Simulation summary

Calculations on the Be3MoN4 (211) surface (P-43m) with DFT-r2SCAN (remark: may be polar) yield a surface energy of 2.39 J/m2.

With DFT-r2SCAN, we obtain for the Cu3ScS4 (102) surface (I-42m) a surface energy of 0.38 J/m2.

Calculations on the chalcopyrite-type BeSiP2 (211) surface with r2SCAN+rVV10 yield a surface energy of 1.44 J/m2.

With r2SCAN+rVV10, we obtain for the NaBiTe2 (110) surface (Fd-3m) a surface energy of 0.48 J/m2.

Calculations on the Na5LiB6O12 (100) surface (C2) with DFT-r2SCAN yield a surface energy of 0.77 J/m2.

With DFT-r2SCAN, we obtain for the (104) surface of Zn2Sb3As (P41) (remark: may be polar) a surface energy of 0.49 J/m2.

With DFT-r2SCAN, we obtain for the (131) surface of SrSc2O4 (Cmcm) a surface energy of 1.11 J/m2.

Calculations on the Ti2Ru4BeSi (103) surface (I41/amd) with DFT-r2SCAN yield a surface energy of 2.52 J/m2.

Calculations on the Ca8GeSb (201) surface (P4mm) with r2SCAN+rVV10 yield a surface energy of 0.62 J/m2.

With r2SCAN+rVV10, we obtain for the Ta2W3Ge2Si8 (131) surface (C2) a surface energy of 1.94 J/m2.

Calculations on the Mg2AgB3 (0001) surface (R-3m) with DFT-r2SCAN yield a surface energy of 0.92 J/m2.

Calculations on the Li4Pd2GeTe (001) surface (P-4m2) with r2SCAN+rVV10 yield a surface energy of 0.68 J/m2.

With DFT-PBEsol, we obtain for the Pd2Ag11Zn7 (115) surface (P4/mmm) a surface energy of 1.08 J/m2.

Calculations on the BaHf(BO3)2 (01-12) surface (R-3) with DFT-r2SCAN yield a surface energy of 0.81 J/m2.

Calculations on the inverse perovskite LiBaH3 (110) surface with DFT-r2SCAN (remark: may be polar) yield a surface energy of 1.68 J/m2.

With DFT-r2SCAN, we obtain for the RaAg (010) surface (Cmcm) a surface energy of 0.26 J/m2.

Calculations on the MgAl2Ta2O9 (10-1) surface (Cc) with DFT-r2SCAN yield a surface energy of 1.45 J/m2.

With DFT-r2SCAN, we obtain for the YTcRu (130) surface (Ima2) a surface energy of 2.01 J/m2.

Calculations on the (013) surface of Zn2AsI (Pna21) with r2SCAN+rVV10 yield a surface energy of 0.42 J/m2.

With DFT-r2SCAN, we obtain for the Ta13Nb2 (211) surface (P42/mnm) a surface energy of 2.84 J/m2.

Calculations on the (001) surface of CsKIn2Sb8 (P2) with r2SCAN+rVV10 yield a surface energy of 0.26 J/m2.

With DFT-r2SCAN, we obtain for the (010) surface of La3Ga5O12 (Pm) a surface energy of 1.07 J/m2.

Calculations on the (110) surface of BaLa2Th(BO3)4 (P-1) with DFT-r2SCAN yield a surface energy of 0.73 J/m2.

With r2SCAN+rVV10, we obtain for the Cs3InSbAs (011) surface (Ima2) a surface energy of 0.27 J/m2.